rev-vdW-DF2//r2SCAN+rVV10 gives the etch step (*N)2(*NH)SiF + HF(g) + H2O(g) → (*N)(*NH)SiF2 + *NH + H2O(g) (HF breaking the Si-N back bond (to *N), with H2O as the proton's relay) on amorphous Si3N4 with 4.3 NH2 and 4.3 NH per nm² (at the Si that starts bonded to F at 1.61, N at 1.70, N at 1.78 and N at 1.82 Å, whose 1.78 Å bond breaks, 1.16 nm² cell) (remark: not checked against measurements; one patch of a glass that a learned potential made; one site of one small amorphous model; the surface is metastable, as it has a lower form) a ΔE_ads of the co-adsorbed reactant pair (negative if favorable) of -1.59 eV.